The etch step (*Si)SiCl3 + *Ge-Cl → *Si-*Ge + SiCl4(g), where the two that stay were already bonded before the step (SiCl4 leaving, with a neighbour's Cl; once the site has reacted with 2 Cl2) on Si0.5Ge0.5(100)-(2×1), with one Cl on each dimer atom (at the Si that starts bonded to Cl at 2.05, Cl at 2.05, Cl at 2.06 and Si at 2.46 Å, whose 2.46 Å bond breaks, 1.22 nm² cell) was studied in rev-vdW-DF2//r²SCAN+rVV10 (remark: r2SCAN+rVV10 missed its lab check on barriers; includes the strain of a crowded layer; one random arrangement of the alloy), where its activation barrier equals 0.60 eV. the reactant complex of the gas-phase protolysis MoOF4 + CH3CH(CH3)OH → MoO(CH3CH(CH3)O)F3 + HF (in the singlet electronic state) was studied in ωB97M-V//ωB97X-D3(BJ) (remark: not checked against measurements), where its ΔH(298 K) relative to separated reactants equals -81.7 kJ/mol. An In atom (bonded to 5 O at 2.05 to 2.26 Å) in amorphous phase of In-Ga-Zn-O with 5:1:3 cation stoichiometry (pristine, quenched model 5) was studied in HSE06 on r²SCAN geometries (remark: such values missed their lab check, which had only other elements; a learned potential made the glass), where its ¹¹⁵In nuclear quadrupole coupling constant (C_Q) equals 141 MHz. Within r²SCAN+rVV10, AlN, layered hexagonal, buckling suppressed by constraint, cation-site dopants In (4.17%) and Y (4.17%) (fully relaxed, single Al44In2Y2N48 SQS) (remark: not checked against measurements) is found to have a cell length a of 3.337 Å and a c-axis lattice parameter of 4.233 Å. La(Mo) in molybdenum silicide MoSi2 (space group No. 139) (element-rich limits at μi = μi(pure element) or where a vacancy formation energy reaches zero, other compounds neglected) was studied in DFT-r2SCAN (remark: not checked against measurements; may not be converged with the cell's size), where its La impurity formation energy in the Mo-rich limit, referenced to bulk La equals 7.30 eV and its La impurity formation energy in the Si-rich limit, referenced to bulk La equals 5.88 eV. Co(i) in 4H-CSi (4H, q = +1, S = 2/2, phonon–free-carrier scattering neglected, nd = 1×10²⁰ cm⁻³) was studied in HSE06 (partly with r²SCAN force constants) + T-matrix and Boltzmann transport (remark: the same calculation in r2SCAN missed its lab check on dopants that give free carriers; the defect's scattering is probably a little low; leaves out scattering by the defect's spin or reorientation), where its avg. phonon-defect scattering rate (ΔIFC only, f = 2 THz) equals 0.017 ns⁻¹, its avg. phonon-defect scattering rate (ΔIFC only, f = 3 THz) equals 0.095 ns⁻¹, its avg. phonon-defect scattering rate (ΔIFC only, f = 4 THz) equals 0.33 ns⁻¹, its avg. phonon-defect scattering rate (ΔIFC only, f = 6 THz) equals 2.5 ns⁻¹, its avg. phonon-defect scattering rate (ΔIFC only, f = 8 THz) equals 30 ns⁻¹ and its avg. phonon-defect scattering rate (ΔIFC only, f = 12 THz) equals 79 ns⁻¹. Al(dmap) adsorbed on Al/Ni-terminated NiAl(110) precovered with 3.2 Al(CH3) per nm² (0.94 nm² cell, dmap: 1-dimethylamino-2-propoxide) was studied in optB88-vdW//rev-vdW-DF2 (remark: the same calculation in rev-vdW-DF2 missed its lab check on clean surfaces), where its ΔEf (vs. Al(s), CH4(g), H2O(g), NH3(g), H2(g)) equals 1.52 eV and its ΔE_ads relative to the clean surface (positive = weaker adsorption) equals -0.17 eV. The reaction Al(NH2)2* + F* → Al vacancy + AlF(NH2)2(g) at a top Al atom (originally bonded to 3 O and 3 F) on fluorinated α-Al2O3(0001), with 15.3 F per nm² (1.37 nm² cell) was studied in rev-vdW-DF2//r²SCAN+rVV10 (remark: not checked against measurements; a state may be metastable), where its energy change on desorption of the etch product equals 4.23 eV. Within PBEsol ΔSCF on r²SCAN+rVV10 geometries, a surface Ge atom (bonded to 3 Ge, and to C of the adsorbate; 0.5 Å below the adsorbate-free surface's top heavy atom; one of 2 alike) beside intact adsorbed C2H4 on bare Ge(100), with buckled dimers (p(2×2)) (coverage 0.78 per nm²) (remark: a 3p hole stands in for the 3d one) is found to have a Ge 3d5/2 core-level binding energy (CLBE, from the surface's pre-adsorption vacuum level, aligned to one measured peak) of 33.53 eV and a ΔBE(Ge 3d5/2) vs. the substrate peak of -0.29 eV. A Zn atom (bonded to 4 O at 1.91 to 2.08 Å) in amorphous Ga-Zn mixed oxide with a molar Ga-to-Zn ratio of 1:2 (pristine, quenched model 5) was studied in DFT-r2SCAN (remark: such values missed their lab check; a learned potential made the glass), where its C_Q(⁶⁷Zn) equals 21.4 MHz and its electric-field-gradient (EFG) asymmetry η equals 0.39. Within r²SCAN ΔSCF on r²SCAN+rVV10 geometries, an F atom (in F2S; bonded to S; F-S 1.63 Å) of reacted SF4 (split into F2S (on Ni) and 2 × F (on Si)) on bare NiSi(010), in the setting Pnma, whose b is the shortest axis (coverage 0.89 per nm²) (remark: not checked against measurements; the thin slab distorts; the surface is metastable, as it has a lower form; other products may be lower) is found to have a ΔEB(F 1s) + Φ(adsorbate-free surface), relative to the average over 4 F bonded to S in gaseous SF4 of -4.36 eV, an initial-state part of the F 1s shift (relative to F bonded to S in gaseous SF4, a mean over 4 such atoms, after adding the adsorbate-free surface's work function) of -0.88 eV and a final-state (screening) part of the F 1s shift (relative to F bonded to S in gaseous SF4, a mean over 4 such atoms, after adding the adsorbate-free surface's work function) of -3.48 eV. Within DFT-HSE06, interstitial O near the interface of SiO2 on 4H-SiC(11-20) (0.0 Å into the amorphous SiO2 from interface 1, bonded to 3 Si at charge +2, bonded to 2 Si at charge -2) (remark: one site in one model; the defect moves or rebonds away from this site) is found to have a net spin polarization N↑ − N↓ in charge state -1 of 1 μ_B, a distance from the O atom to its nearest bonded neighbor, Si, in the -1 charge state of 1.580 Å, an IAO charge of the O atom, charge state -1 of -0.91 e and a Hirshfeld spin on the main spin-bearing atom, C, q = -1 of 0.57 μ_B. Within optB86b-vdW, Al2Te3 bilayer of the α-In2Se3 type, fourfold faces on the outside, going from AbBcA BaCcB to AbBcA CbAaC stacking by sliding (site letters run upward through the stack, cations lowercase and anions uppercase) (remark: not checked against measurements; sensitive to the choice of valence shells; a change to the β form may be easier than sliding) is found to have a sliding activation barrier Ea of 21.73 meV per unit cell and a sliding barrier per area ΔE/A of 1.501 meV/Å². Within G0W0@ωB97X-D3(BJ)//ωB97X-D3(BJ), gaseous ReO3Br (name: bromotrioxorhenium) (remark: not checked against measurements) is found to have a vertical ionization energy from occupied level 7 (counted from the HOMO, degenerate levels as one) of 16.2 eV, a vertical ionization energy from occupied level 8 (counted from the HOMO, degenerate levels as one) of 25.6 eV and a vertical ionization energy from occupied level 9 (counted from the HOMO, degenerate levels as one) of 29.8 eV. Within HSE06 ΔSCF on r²SCAN geometries, the (Sc(Ti)–Sc(Ti)) defect complex in tetragonal O3SrTi (space group No. 140) (charge 0, atom: Sc with 6 O at 1.98 to 2.55 Å, part of the defect) (remark: such values missed their lab check, which had only other elements) is found to have a Sc 2p BE shift referenced to the scandium-on-titanium defect with charge -1 of 0.07 eV. Within ωB97X-D3(BJ), the transition state of the gas-phase protolysis WO2Cl2 + (CH3)2NNH2 → WO2(CH3N(CH3)NH)Cl + HCl (on the singlet potential energy surface) is found to have an interatomic distance R(W-Cl) of the cleaving bond of 2.99 Å, a Mayer bond order for the W-Cl bond being cleaved of 0.26, an interatomic distance R(H-N) of the cleaving bond of 1.41 Å, a Mayer bond order for the H-N bond being cleaved of 0.28, a distance between the W and N atoms of the bond being made of 2.06 Å and a Mayer bond order of the incipient W···N bond of 1.02.